r²SCAN run on Cr4ZrSe8 in P-3m1, #164 finished: total magnetic moment per atom = 0.9 μ_B/atom
r²SCAN run on CsKVF2Br4 in I-4m2, #119, lattice parameters set to CsRbVF2Br4 values finished: total magnetic moment per atom = 0.1 μ_B/atom
r²SCAN run on GdCdGa in P6_3/mmc, #194 finished: total magnetic moment per atom = 2.5 μ_B/atom
GGA-PBEsol run on MnBAsO in Pmc21, at 12 GPa finished: total magnetic moment per atom = 0.0 μ_B/atom